Computed values

- HfRuZn4 (F-43m, no. 216), 99Ru Mössbauer resonance: r²SCAN Ru IS vs. Ru metal -0.62 mm/s, ruthenium nuclear quadrupole coupling e²Qq 0.00 mm/s
- LaRuGe (I4/mmm, no. 139), 99Ru Mössbauer resonance: r²SCAN Ru IS vs. Ru metal -0.33 mm/s, ruthenium nuclear quadrupole coupling e²Qq -0.23 mm/s, electric field gradient V_zz at Ru -2.91 ×10²¹ V/m², η_Q(Ru) 0.02
- TaNb2Ru (P4/mmm, no. 123), 99Ru Mössbauer resonance: r²SCAN Ru IS vs. Ru metal 0.05 mm/s, ruthenium nuclear quadrupole coupling e²Qq 0.64 mm/s, electric field gradient V_zz at Ru 8.23 ×10²¹ V/m², η_Q(Ru) 0.00
- Mg3RuAg2In3 (P-62m), 99Ru Mössbauer spectrum: r²SCAN Ru IS vs. Ru metal -0.64 mm/s, ruthenium nuclear quadrupole coupling e²Qq 0.24 mm/s, electric field gradient V_zz at Ru 3.04 ×10²¹ V/m², η_Q(Ru) 0.00
- Y2RuRh (Fm-3m, no. 225), 99Ru Mössbauer resonance: r²SCAN Ru IS vs. Ru metal -0.23 mm/s, ruthenium nuclear quadrupole coupling e²Qq 0.00 mm/s
- ScRuPdZn (Pmmm, no. 47), 99Ru Mössbauer resonance: r²SCAN Ru IS vs. Ru metal -0.43 mm/s, ruthenium nuclear quadrupole coupling e²Qq 0.46 mm/s, electric field gradient V_zz at Ru 5.91 ×10²¹ V/m², η_Q(Ru) 0.91
- CrRu2Ir5 (Fmm2), 99Ru Mössbauer spectrum: r²SCAN Ru IS vs. Ru metal -0.13 mm/s, ruthenium nuclear quadrupole coupling e²Qq -0.07 mm/s, electric field gradient V_zz at Ru -0.88 ×10²¹ V/m², η_Q(Ru) 0.03
- Bi12RuO20 (I23, no. 197), 99Ru Mössbauer resonance: r²SCAN Ru IS vs. Ru metal -0.21 mm/s, ruthenium nuclear quadrupole coupling e²Qq 0.00 mm/s
- Y2RuCu3Ga4 (P-4m2), 99Ru Mössbauer spectrum: r²SCAN Ru IS vs. Ru metal -0.38 mm/s, ruthenium nuclear quadrupole coupling e²Qq -0.22 mm/s, electric field gradient V_zz at Ru -2.78 ×10²¹ V/m², η_Q(Ru) 0.00
- MnRu4Ga3 (I4/mmm, no. 139), 99Ru Mössbauer resonance: r²SCAN Ru IS vs. Ru metal -0.47 mm/s, ruthenium nuclear quadrupole coupling e²Qq 0.12 mm/s
- Ti2RuGa3 (P63/mmc, no. 194), 99Ru Mössbauer resonance: r²SCAN Ru IS vs. Ru metal -0.25 mm/s, ruthenium nuclear quadrupole coupling e²Qq 0.25 mm/s, electric field gradient V_zz at Ru 3.18 ×10²¹ V/m², η_Q(Ru) 0.20
- Lu3Ru2Cu (P4/mmm, no. 123), 99Ru Mössbauer resonance: r²SCAN Ru IS vs. Ru metal -0.17 mm/s, ruthenium nuclear quadrupole coupling e²Qq 0.23 mm/s, electric field gradient V_zz at Ru 2.94 ×10²¹ V/m², η_Q(Ru) 0.00
- Zr3Ru2Cu (P4/mmm, no. 123), 99Ru Mössbauer resonance: r²SCAN Ru IS vs. Ru metal 0.01 mm/s, ruthenium nuclear quadrupole coupling e²Qq -0.01 mm/s, electric field gradient V_zz at Ru -0.141 ×10²¹ V/m², η_Q(Ru) 0.00
- Ru2TiSn (P4/mmm), 99Ru Mössbauer spectrum: r²SCAN Ru IS vs. Ru metal -0.47 mm/s, ruthenium nuclear quadrupole coupling e²Qq -0.20 mm/s, electric field gradient V_zz at Ru -2.60 ×10²¹ V/m², η_Q(Ru) 0.91
- CrFe2Ru (P4/mmm), 99Ru Mössbauer spectrum: r²SCAN Ru IS vs. Ru metal -0.01 mm/s, ruthenium nuclear quadrupole coupling e²Qq -0.24 mm/s, electric field gradient V_zz at Ru -3.13 ×10²¹ V/m², η_Q(Ru) 0.00
- Ca3RuO6 (P21/c, no. 14), 99Ru Mössbauer resonance: r²SCAN Ru IS vs. Ru metal 0.33 mm/s, ruthenium nuclear quadrupole coupling e²Qq -0.56 mm/s, electric field gradient V_zz at Ru -7.29 ×10²¹ V/m², η_Q(Ru) 0.32